With PBEsol, we obtain for the (100) surface of Ag2AlBSe4 (I-4) (5.8 Å film) an E_vac − E_VBM of 5.8 eV.
With r²SCAN, we obtain for a 2D form of Sn2GeS2Se4 an E_vac − E_VBM of 6.2 eV.
Calculations on the (11-20) surface of ZnNbF6 (R-3) (10.5 Å film) with HSE06 yield an E_vac − E_VBM of 4.4 eV.
Calculations on Y2OS2(001) surface (P21/c, No. 14) (10.1-Å-thick slab) with HSE06 yield an E_vac − E_VBM of 6.7 eV.
Calculations on a 2D form of 3R-Lu2CCl2 (2 layers thick) with HSE06+D3 yield an E_vac − E_VBM of 6.2 eV.
Calculations on a (110) slab of ThS2 (thorium disulfide) (Fm-3m, No. 225) (11.7-Å-thick slab) with r²SCAN yield an E_vac − E_VBM of 4.9 eV.
With HSE06, we obtain for TlMnSbI6(11-20) surface (P312, No. 149) (15.0-Å-thick slab) an E_vac − E_VBM of 6.6 eV.
With HSE06, we obtain for the (100) surface of BeHgS2 (Pmn21) (3.7 Å film) an E_vac − E_VBM of 6.9 eV.
With PBEsol, we obtain for AgH3NBr(010) surface (P21/m, No. 11) (5.9-Å-thick slab) an E_vac − E_VBM of 5.2 eV.
With LDA, we obtain for ordered Sn0.2Ge0.8S0.4Te0.6(11-20) surface (R3m, No. 160) (4.1-Å-thick slab) an E_vac − E_VBM of 5.0 eV.
Calculations on BaAg2SiSe2Te2(110) surface (Fmm2, No. 42) (3.6-Å-thick slab) with PBEsol+SOC yield an E_vac − E_VBM of 5.2 eV.
Calculations on the (010) surface of CsRbHOCl (Cm) (12.9 Å film) with HSEsol yield an E_vac − E_VBM of 4.7 eV.